* ordered NiGe0.5Si0.5 [P21/m]: PBE volume per atom 13.1 A^3/atom